Relaxed structures from a DFT study of these cases:
- interstitial F in MoC (P-6m2)
- a neutral C vacancy in MoC (P-6m2)
- F trapped at a vacancy of C in MoC (P-6m2)
- a neutral Mo vacancy in MoC (P-6m2)
- F trapped at a vacancy of Mo in MoC (P-6m2)
- F migration by the interstitial mechanism in MoC (P-6m2); on the way F takes a site of C and pushes that atom out

They can include metastable forms, forms that only their symmetry keeps from distorting, and reference structures, such as a clean host or a free molecule. Many lattices were held, and may come from another functional. Learned potentials proposed many of the starting structures, and made any amorphous part.

A supercell (64 C, 1 F and 64 Mo atoms), relaxed in r2SCAN:
129
Lattice="0 0 -11.2737 5.8265 -10.0918 0 -5.8265 -10.0918 0" pbc="T T T"
C 0.044 -18.477 -9.865
C -1.445 -15.976 -9.865
C 1.515 -15.939 -9.865
C -2.914 -13.482 -9.865
C 0.005 -13.466 -9.865
C 2.913 -13.405 -9.865
C -4.374 -10.991 -9.865
C -1.453 -10.991 -9.865
C 1.445 -10.915 -9.865
C 4.381 -10.914 -9.865
F -2.913 -8.841 -9.865
C -0.045 -8.385 -9.865
C 2.913 -8.389 -9.865
C -2.914 -6.578 -9.865
C 1.444 -5.884 -9.865
C -1.516 -5.847 -9.864
C -0.006 -3.374 -9.865
Mo -1.452 -17.655 -8.454
Mo -1.451 -12.643 -8.452
Mo 1.449 -12.596 -8.452
Mo 4.377 -12.596 -8.452
Mo -5.813 -10.087 -8.456
Mo -0.014 -10.087 -8.456
Mo 2.913 -10.079 -8.456
Mo 1.451 -7.563 -8.454
Mo 2.913 -5.056 -8.457
Mo 1.451 -2.551 -8.452
Mo 1.435 -17.633 -8.405
Mo 0.005 -15.135 -8.444
Mo 2.913 -15.034 -8.401
Mo -2.913 -10.233 -8.392
Mo -1.435 -7.541 -8.404
Mo -0.005 -5.043 -8.444
C -2.913 -8.432 -7.081
C 0.003 -18.501 -7.042
C -1.456 -15.98 -7.048
C 1.438 -15.972 -7.035
C -2.913 -13.476 -7.041
C -0.002 -13.46 -7.043
C 2.913 -13.416 -7.024
C -4.373 -10.968 -7.037
C -1.454 -10.968 -7.037
C 1.45 -10.923 -7.046
C 4.376 -10.923 -7.047
C -0.003 -8.409 -7.042
C 2.913 -8.404 -7.047
C -1.439 -5.88 -7.035
C 1.456 -5.887 -7.048
C 0.001 -3.369 -7.043
Mo -1.456 -17.66 -5.636
Mo -0.001 -15.138 -5.632
Mo 2.913 -15.131 -5.625
Mo -1.456 -12.629 -5.632
Mo 1.452 -12.607 -5.632
Mo -5.821 -10.094 -5.633
Mo -2.913 -10.102 -5.632
Mo -0.005 -10.094 -5.633
Mo 2.913 -10.086 -5.637
Mo -4.366 -7.572 -5.629
Mo -1.46 -7.572 -5.629
Mo 1.456 -7.568 -5.636
Mo 2.913 -5.054 -5.636
Mo 0.001 -5.046 -5.632
Mo -1.452 -2.515 -5.632
Mo 1.456 -2.537 -5.632
C 0.002 -18.503 -4.228
C -1.457 -15.982 -4.228
C 1.457 -15.979 -4.228
C -2.913 -13.469 -4.228
C 0 -13.457 -4.228
C 2.913 -13.45 -4.228
C -4.371 -10.944 -4.228
C -1.456 -10.944 -4.228
C 1.454 -10.927 -4.228
C 4.372 -10.927 -4.228
C -2.913 -8.416 -4.228
C -0.003 -8.411 -4.228
C 2.913 -8.409 -4.228
C -1.458 -5.888 -4.228
C 1.457 -5.891 -4.228
C 0 -3.365 -4.228
Mo -0.002 -15.139 -2.824
Mo 2.913 -15.131 -2.831
Mo -1.457 -12.63 -2.824
Mo 1.452 -12.607 -2.824
Mo -5.822 -10.094 -2.823
Mo -2.913 -10.103 -2.824
Mo -0.005 -10.094 -2.823
Mo 2.913 -10.086 -2.819
Mo -4.367 -7.572 -2.828
Mo -1.46 -7.572 -2.827
Mo 1.455 -7.568 -2.82
Mo 4.371 -7.568 -2.82
Mo 2.913 -5.054 -2.821
Mo 0.001 -5.047 -2.824
Mo -1.452 -2.515 -2.824
Mo 1.456 -2.538 -2.824
C 0.002 -18.501 -1.414
C -1.457 -15.98 -1.408
C 1.438 -15.973 -1.421
C -2.914 -13.476 -1.415
C -0.002 -13.461 -1.413
C 2.913 -13.417 -1.432
C -4.373 -10.969 -1.419
C -1.454 -10.969 -1.419
C 1.45 -10.924 -1.409
C 4.376 -10.924 -1.41
C -2.914 -8.433 -1.375
C -0.003 -8.409 -1.414
C 2.913 -8.405 -1.409
C -1.438 -5.881 -1.421
C 1.456 -5.888 -1.408
C 0.001 -3.369 -1.414
Mo 1.434 -17.633 -0.052
Mo 2.913 -15.036 -0.056
Mo -2.914 -10.233 -0.065
Mo -1.436 -7.541 -0.051
Mo -1.452 -17.655 -0.002
Mo 0.005 -15.136 -0.012
Mo -1.452 -12.644 -0.004
Mo 1.449 -12.597 -0.004
Mo 4.377 -12.597 -0.004
Mo -5.813 -10.087 0
Mo -0.014 -10.087 0
Mo 2.913 -10.08 0
Mo 1.451 -7.563 -0.002
Mo 2.913 -5.056 0.001
Mo -0.006 -5.044 -0.012
Mo 1.45 -2.552 -0.004

A supercell (64 C, 1 F and 64 Mo atoms), relaxed in r2SCAN:
129
Lattice="0 0 -11.2737 5.8265 -10.0918 0 -5.8265 -10.0918 0" pbc="T T T"
C -1.466 -15.972 -9.861
C -2.912 -13.469 -9.86
C 0.001 -13.456 -9.859
C 2.912 -13.457 -9.859
C 1.457 -10.934 -9.858
C 0.011 -8.406 -9.86
C 2.902 -8.406 -9.86
C -1.448 -5.88 -9.861
C 1.457 -5.888 -9.861
C -0.002 -3.377 -9.86
C -0.087 -18.451 -9.816
C 1.457 -15.931 -9.847
C -4.37 -11.036 -9.816
C -1.415 -10.959 -9.847
C 4.328 -10.959 -9.847
C -2.826 -8.36 -9.815
Mo 1.456 -17.659 -8.463
Mo -2.91 -10.095 -8.462
Mo 1.457 -7.568 -8.453
Mo 0.002 -5.049 -8.453
Mo 2.912 -5.049 -8.453
Mo -0.003 -0.004 -8.463
Mo -0.005 -15.131 -8.448
Mo -1.452 -12.626 -8.448
Mo 1.457 -12.617 -8.45
Mo 0.01 -10.094 -8.448
Mo 2.904 -10.094 -8.448
Mo -1.438 -7.56 -8.446
Mo 4.351 -7.56 -8.446
Mo -2.908 -5.04 -8.448
Mo -1.461 -2.534 -8.448
Mo 1.457 -2.546 -8.445
C 0.003 -18.504 -7.049
C -1.455 -15.974 -7.039
C 1.457 -15.979 -7.048
C -2.908 -13.459 -7.039
C 0.002 -13.456 -7.044
C 2.912 -13.456 -7.044
C -4.37 -10.93 -7.049
C -1.457 -10.934 -7.048
C 1.457 -10.935 -7.044
C 4.37 -10.934 -7.048
C -2.916 -8.412 -7.049
C 0.005 -8.414 -7.039
C 2.909 -8.414 -7.039
C -1.457 -5.882 -7.039
C 1.457 -5.887 -7.044
C -0.005 -3.367 -7.039
Mo 0.001 -15.139 -5.638
Mo -1.456 -12.616 -5.637
Mo 1.457 -12.616 -5.638
Mo -2.914 -10.093 -5.637
Mo 0 -10.095 -5.637
Mo 2.914 -10.095 -5.637
Mo -4.37 -7.571 -5.638
Mo -1.458 -7.571 -5.638
Mo 1.457 -7.57 -5.638
Mo 4.372 -7.571 -5.638
Mo -2.914 -5.047 -5.638
Mo 0 -5.047 -5.638
Mo 2.914 -5.047 -5.638
Mo -1.457 -2.524 -5.638
Mo 1.457 -2.523 -5.638
Mo 0.001 -0.001 -5.638
C 0.002 -18.503 -4.226
C -1.456 -15.973 -4.237
C 1.457 -15.979 -4.228
C -2.908 -13.458 -4.236
C 0.001 -13.455 -4.231
C 2.912 -13.455 -4.231
C -4.37 -10.93 -4.226
C -1.457 -10.933 -4.227
C 1.456 -10.935 -4.231
C 4.37 -10.933 -4.227
C -2.916 -8.412 -4.226
C 0.005 -8.414 -4.236
C 2.908 -8.414 -4.236
C -1.458 -5.881 -4.237
C 1.457 -5.887 -4.232
C -0.005 -3.366 -4.236
Mo 1.456 -17.658 -2.812
Mo -0.005 -15.131 -2.828
Mo -1.452 -12.625 -2.827
Mo 1.456 -12.617 -2.825
Mo -2.91 -10.095 -2.812
Mo 0.009 -10.093 -2.826
Mo 2.903 -10.093 -2.827
Mo -1.438 -7.559 -2.829
Mo 1.456 -7.568 -2.823
Mo 4.351 -7.559 -2.829
Mo -2.909 -5.039 -2.828
Mo 0.001 -5.049 -2.822
Mo 2.911 -5.049 -2.822
Mo -1.462 -2.533 -2.827
Mo 1.456 -2.546 -2.83
Mo -0.003 -0.003 -2.812
C -0.088 -18.451 -1.46
C -4.37 -11.036 -1.46
C -2.826 -8.359 -1.46
C -1.466 -15.972 -1.415
C 1.456 -15.931 -1.429
C -2.912 -13.469 -1.415
C 0.001 -13.456 -1.416
C 2.912 -13.456 -1.416
C -1.415 -10.959 -1.428
C 4.327 -10.959 -1.428
C 1.456 -10.934 -1.416
C 0.011 -8.406 -1.415
C 2.902 -8.406 -1.415
C -1.448 -5.88 -1.415
C 1.456 -5.888 -1.415
C -0.002 -3.377 -1.415
Mo 1.456 -17.444 -0.001
Mo -0.015 -15.12 -0.001
Mo -1.448 -12.64 0
Mo 1.456 -12.617 -0.001
Mo -2.726 -10.202 0
Mo 5.639 -10.202 -0.001
Mo 0.023 -10.091 0
Mo 2.889 -10.091 0
F -4.37 -9.25 -0.003
Mo -1.439 -7.56 -0.001
Mo 1.456 -7.567 -0.001
Mo 4.352 -7.56 -0.001
Mo 0.003 -5.05 -0.001
Mo 2.909 -5.05 -0.001
Mo -2.899 -5.028 -0.001
Mo -1.466 -2.548 -0.001
Mo 1.456 -2.547 -0.001

A supercell (63 C, 1 F and 64 Mo atoms), relaxed in r2SCAN:
128
Lattice="0 0 -11.2737 5.8265 -10.0918 0 -5.8265 -10.0918 0" pbc="T T T"
Mo -1.452 -12.612 -11.273
Mo 1.452 -12.612 -11.273
Mo -1.456 -7.576 -11.272
Mo 1.456 -7.576 -11.272
Mo -4.324 -12.589 -11.222
Mo 4.323 -12.589 -11.222
Mo 0 -5.101 -11.222
C 0 -18.507 -9.865
C -1.461 -15.977 -9.865
C 1.46 -15.977 -9.865
C 0 -13.455 -9.863
C -2.903 -13.442 -9.864
C 2.902 -13.442 -9.863
C -4.352 -10.932 -9.864
C -1.455 -10.932 -9.863
C 1.454 -10.932 -9.863
C 4.351 -10.932 -9.864
C -2.913 -8.411 -9.863
C 0 -8.414 -9.863
C 2.912 -8.411 -9.864
C -1.45 -5.905 -9.864
C 1.449 -5.904 -9.864
C 0 -3.365 -9.886
Mo 0 -15.138 -8.455
Mo -1.453 -12.614 -8.453
Mo 1.453 -12.614 -8.453
Mo -2.91 -10.091 -8.453
Mo 0 -10.093 -8.453
Mo 2.91 -10.091 -8.453
Mo -4.369 -7.571 -8.456
Mo -1.457 -7.574 -8.453
Mo 1.456 -7.574 -8.453
Mo 4.369 -7.571 -8.455
Mo -2.912 -5.046 -8.452
Mo 2.912 -5.046 -8.452
Mo 0 -0.003 -8.452
Mo -4.369 -12.615 -8.448
Mo 4.368 -12.615 -8.448
Mo 0 -5.049 -8.448
C 0 -18.506 -7.046
C -1.46 -15.977 -7.046
C 1.46 -15.977 -7.046
C -2.911 -13.458 -7.046
C 0 -13.459 -7.046
C 2.911 -13.458 -7.046
C -4.37 -10.93 -7.046
C -1.455 -10.932 -7.046
C 1.454 -10.932 -7.046
C 4.37 -10.93 -7.046
C -2.916 -8.41 -7.046
C 0 -8.413 -7.046
C 2.915 -8.409 -7.046
C -1.459 -5.888 -7.046
C 1.459 -5.888 -7.046
C 0 -3.365 -7.046
Mo 0 -15.138 -5.637
Mo -4.369 -12.615 -5.644
Mo -1.453 -12.614 -5.639
Mo 1.453 -12.614 -5.639
Mo 4.368 -12.615 -5.644
Mo -2.91 -10.091 -5.639
Mo 0 -10.093 -5.638
Mo 2.91 -10.091 -5.639
Mo -4.369 -7.571 -5.637
Mo -1.457 -7.574 -5.639
Mo 1.456 -7.574 -5.639
Mo 4.369 -7.57 -5.637
Mo -2.912 -5.046 -5.64
Mo 0 -5.049 -5.644
Mo 2.912 -5.046 -5.64
Mo 0 -0.003 -5.64
C 0 -18.507 -4.227
C -1.461 -15.977 -4.226
C 1.46 -15.977 -4.227
C 0 -13.455 -4.229
C -2.903 -13.442 -4.229
C 2.902 -13.442 -4.229
C -4.352 -10.932 -4.228
C -1.455 -10.932 -4.229
C 1.454 -10.932 -4.229
C 4.352 -10.931 -4.228
C -2.913 -8.411 -4.229
C 0 -8.414 -4.23
C 2.912 -8.411 -4.229
C -1.45 -5.905 -4.228
C 1.449 -5.904 -4.228
C 0 -3.364 -4.207
Mo -4.324 -12.588 -2.87
Mo 4.323 -12.588 -2.87
Mo 0 -5.101 -2.87
Mo 0 -15.137 -2.818
Mo -1.452 -12.612 -2.819
Mo 1.452 -12.612 -2.819
Mo -2.908 -10.091 -2.819
Mo 0 -10.093 -2.818
Mo 2.908 -10.091 -2.819
Mo -4.368 -7.571 -2.818
Mo -1.456 -7.576 -2.819
Mo 1.456 -7.576 -2.819
Mo 4.368 -7.571 -2.818
Mo -2.905 -5.042 -2.819
Mo 2.904 -5.042 -2.819
Mo 0 -0.011 -2.819
C 0 -18.511 -1.409
C -1.464 -15.976 -1.409
C 1.463 -15.976 -1.409
C 0 -13.452 -1.409
C -2.927 -13.441 -1.409
C 2.926 -13.441 -1.409
C -4.364 -10.952 -1.409
C 4.363 -10.952 -1.409
C -1.452 -10.931 -1.409
C 1.452 -10.931 -1.409
C -2.909 -8.414 -1.409
C 0 -8.416 -1.409
C 2.908 -8.414 -1.409
C -1.437 -5.885 -1.409
C 1.436 -5.885 -1.409
F -0.001 -3.366 -1.41
Mo 0 -15.137 0
Mo -2.908 -10.091 0.001
Mo 0 -10.093 0
Mo 2.908 -10.091 0.001
Mo -4.369 -7.571 0
Mo 4.368 -7.571 0
Mo -2.905 -5.042 0.001
Mo 2.904 -5.042 0.001
Mo 0 -0.011 0.001

A supercell (64 C, 1 F and 63 Mo atoms), relaxed in r2SCAN:
128
Lattice="0 0 -11.2737 5.8265 -10.0918 0 -5.8265 -10.0918 0" pbc="T T T"
C -1.467 -15.969 -9.867
C 1.462 -15.968 -9.871
C -2.911 -13.471 -9.867
C 0.004 -13.454 -9.863
C 2.928 -13.452 -9.872
C -1.443 -10.934 -9.872
C 1.465 -10.923 -9.872
C 0 -8.409 -9.864
C 2.907 -8.401 -9.874
C -1.458 -5.885 -9.864
C 1.454 -5.887 -9.861
C 0.002 -3.371 -9.873
C -0.044 -18.299 -9.752
C -4.214 -11.074 -9.753
C 4.297 -10.974 -9.813
C -2.892 -8.396 -9.849
Mo 1.454 -17.652 -8.46
Mo -0.001 -15.13 -8.453
Mo -1.45 -12.62 -8.454
Mo 1.455 -12.616 -8.456
Mo 4.365 -12.617 -8.457
Mo -2.907 -10.101 -8.46
Mo 0.003 -10.091 -8.457
Mo 2.909 -10.096 -8.457
Mo 5.813 -10.099 -8.524
Mo -1.451 -7.566 -8.454
Mo 1.446 -7.567 -8.455
Mo -0.004 -5.057 -8.456
Mo -2.911 -5.044 -8.456
Mo 2.909 -5.049 -8.456
Mo 4.343 -7.548 -8.445
Mo 1.461 -2.556 -8.444
C -0.008 -18.517 -7.061
C -4.387 -10.932 -7.062
C 4.38 -10.926 -7.063
C -1.459 -15.974 -7.04
C 1.454 -15.973 -7.044
C -2.911 -13.46 -7.04
C 0.003 -13.453 -7.048
C 2.913 -13.454 -7.046
C -1.453 -10.937 -7.043
C 1.457 -10.934 -7.047
C -2.918 -8.413 -7.027
C -0.003 -8.412 -7.047
C 2.905 -8.412 -7.023
C -1.461 -5.888 -7.046
C 1.451 -5.89 -7.047
C -0.007 -3.371 -7.023
Mo 0 -15.136 -5.637
Mo 2.911 -15.135 -5.637
Mo -1.456 -12.615 -5.637
Mo 1.459 -12.614 -5.637
Mo -5.823 -10.089 -5.637
Mo -2.92 -10.092 -5.637
Mo 0.002 -10.094 -5.637
Mo 2.92 -10.092 -5.637
Mo -4.373 -7.574 -5.637
Mo -1.461 -7.572 -5.637
Mo 1.452 -7.571 -5.637
Mo 4.367 -7.576 -5.637
Mo -0.005 -5.048 -5.637
Mo 2.913 -5.047 -5.637
Mo -1.454 -2.517 -5.637
Mo 1.449 -2.522 -5.637
C 2.905 -8.412 -4.251
C -0.007 -3.371 -4.252
C -0.008 -18.517 -4.213
C -1.459 -15.974 -4.234
C 1.454 -15.973 -4.23
C -2.911 -13.46 -4.235
C 0.003 -13.453 -4.226
C 2.913 -13.454 -4.228
C -4.387 -10.932 -4.213
C -1.452 -10.937 -4.231
C 1.457 -10.934 -4.227
C 4.381 -10.926 -4.211
C -2.918 -8.412 -4.247
C -0.003 -8.412 -4.228
C -1.461 -5.888 -4.228
C 1.451 -5.89 -4.228
Mo 1.454 -17.652 -2.814
Mo 0 -15.13 -2.821
Mo -1.45 -12.62 -2.821
Mo 1.455 -12.616 -2.818
Mo 4.365 -12.617 -2.817
Mo -2.907 -10.101 -2.815
Mo 0.003 -10.091 -2.818
Mo 2.909 -10.096 -2.817
Mo -1.451 -7.566 -2.82
Mo 1.446 -7.567 -2.819
Mo 4.343 -7.548 -2.829
Mo -0.004 -5.057 -2.819
Mo -2.91 -5.044 -2.818
Mo 2.909 -5.048 -2.819
Mo 1.461 -2.556 -2.83
Mo 5.814 -10.099 -2.749
C -0.044 -18.299 -1.522
C -4.214 -11.073 -1.521
C 4.297 -10.975 -1.461
C -1.467 -15.969 -1.407
C 1.462 -15.968 -1.403
C -2.911 -13.47 -1.407
C 0.004 -13.454 -1.411
C 2.928 -13.452 -1.402
C -1.443 -10.934 -1.403
C 1.466 -10.923 -1.402
C -2.891 -8.396 -1.425
C 0 -8.409 -1.411
C 2.907 -8.401 -1.4
C -1.458 -5.885 -1.41
C 1.454 -5.887 -1.413
C 0.002 -3.371 -1.401
Mo -1.443 -17.644 0
Mo 1.414 -17.613 0
Mo 0.002 -15.134 0
Mo -4.349 -12.614 0
Mo -1.453 -12.617 0
Mo 1.462 -12.612 0
Mo 4.375 -12.577 0
Mo -2.894 -10.155 0
Mo 0.013 -10.093 0
Mo 2.947 -10.106 0
F -4.805 -9.501 0
Mo -1.454 -7.568 0
Mo 1.45 -7.566 0
Mo 0 -5.054 0
Mo -2.906 -5.035 0
Mo 2.914 -5.046 0

A supercell (64 C, 1 F and 63 Mo atoms), relaxed in r2SCAN:
128
Lattice="0 0 -11.2737 5.8265 -10.0918 0 -5.8265 -10.0918 0" pbc="T T T"
Mo 0 -15.142 -11.273
Mo 1.449 -12.621 -11.266
Mo -0.005 -10.091 -11.268
Mo 1.458 -7.569 -11.27
Mo -2.913 -5.053 -11.268
Mo 0.002 -5.048 -11.27
Mo 2.886 -10.086 -11.202
Mo -1.464 -2.554 -11.203
C -4.887 -9.551 -10.254
C 0.071 -18.566 -9.887
C -1.458 -16.006 -9.875
C 1.457 -15.989 -9.869
C -0.013 -13.463 -9.861
C 2.906 -13.486 -9.859
C -2.936 -13.445 -9.876
C -1.466 -10.928 -9.869
C 1.428 -10.926 -9.859
C -4.39 -10.842 -9.886
C -2.845 -8.37 -9.854
C 0.01 -8.406 -9.857
C 2.909 -8.417 -9.867
C -1.446 -5.883 -9.857
C 1.463 -5.885 -9.86
C -0.006 -3.367 -9.868
C 4.27 -10.992 -9.774
Mo -0.005 -15.149 -8.457
Mo -1.468 -12.615 -8.457
Mo 1.459 -7.566 -8.451
Mo 4.379 -7.592 -8.454
Mo 0.005 -5.047 -8.452
Mo 2.912 -5.048 -8.459
Mo 1.442 -2.505 -8.454
Mo 1.441 -12.625 -8.446
Mo 4.347 -12.634 -8.434
Mo -2.897 -10.081 -8.443
Mo -0.011 -10.091 -8.448
Mo 2.886 -10.105 -8.434
Mo 5.756 -10.134 -8.402
Mo -4.353 -7.561 -8.443
Mo -1.44 -7.561 -8.446
Mo -2.916 -5.058 -8.448
C -1.462 -15.993 -7.054
C 1.456 -15.989 -7.051
C -2.926 -13.454 -7.054
C -0.011 -18.511 -7.036
C -0.007 -13.461 -7.044
C 2.901 -13.466 -7.032
C -4.382 -10.939 -7.037
C -1.465 -10.93 -7.05
C 1.444 -10.941 -7.031
C 4.353 -10.945 -7.011
C -2.904 -8.405 -7.046
C 0.004 -8.408 -7.04
C 2.917 -8.405 -7.039
C -1.452 -5.886 -7.04
C 1.463 -5.885 -7.046
C 0.007 -3.365 -7.039
Mo -0.002 -15.143 -5.637
Mo -1.461 -12.616 -5.637
Mo 1.452 -12.619 -5.633
Mo -2.914 -10.088 -5.632
Mo -0.005 -10.09 -5.632
Mo 2.904 -10.094 -5.621
Mo 5.818 -10.098 -5.614
Mo -4.366 -7.572 -5.632
Mo -1.454 -7.568 -5.633
Mo 1.456 -7.567 -5.634
Mo 4.369 -7.576 -5.638
Mo -2.913 -5.053 -5.632
Mo 0.001 -5.05 -5.634
Mo 2.912 -5.048 -5.638
Mo -1.462 -2.532 -5.622
Mo 1.451 -2.521 -5.638
C 0.019 -18.505 -4.217
C -1.456 -15.98 -4.231
C 1.456 -15.976 -4.229
C -2.914 -13.456 -4.231
C 0.002 -13.456 -4.227
C 2.919 -13.472 -4.215
C -4.363 -10.917 -4.217
C -1.454 -10.936 -4.23
C 1.446 -10.922 -4.214
C 4.368 -10.934 -4.18
C -2.913 -8.41 -4.24
C 0.003 -8.409 -4.225
C 2.894 -8.419 -4.221
C -1.454 -5.887 -4.225
C 1.456 -5.889 -4.225
C -0.016 -3.378 -4.222
Mo -1.454 -17.657 -2.823
Mo 1.46 -17.648 -2.819
Mo 0.001 -15.133 -2.818
Mo -4.365 -12.616 -2.824
Mo -1.451 -12.619 -2.818
Mo 1.464 -12.612 -2.81
Mo -5.774 -10.061 -2.793
Mo -2.899 -10.098 -2.82
Mo 0.002 -10.089 -2.815
Mo 2.877 -10.075 -2.844
Mo -1.446 -7.564 -2.815
Mo 1.454 -7.568 -2.816
Mo 0.001 -5.051 -2.816
Mo -2.908 -5.048 -2.815
Mo 2.913 -5.048 -2.819
Mo -1.459 -2.566 -2.844
C 0.014 -18.445 -1.492
C -4.312 -10.95 -1.492
C -1.462 -15.984 -1.405
C 1.465 -15.972 -1.407
C -2.919 -13.458 -1.405
C 0.005 -13.454 -1.406
C 2.934 -13.45 -1.392
C -1.444 -10.931 -1.407
C 1.474 -10.92 -1.392
F 4.398 -10.918 -1.358
C -2.894 -8.399 -1.407
C 0.005 -8.409 -1.41
C 2.921 -8.425 -1.394
C -1.453 -5.885 -1.41
C 1.45 -5.892 -1.408
C -0.008 -3.351 -1.394
Mo -1.459 -12.614 0.001
Mo -2.896 -10.081 -0.019
Mo -4.351 -7.56 -0.019
Mo -1.433 -7.557 -0.001
Mo 4.386 -7.6 -0.031
Mo 2.915 -5.046 -0.001
Mo 1.439 -2.495 -0.031
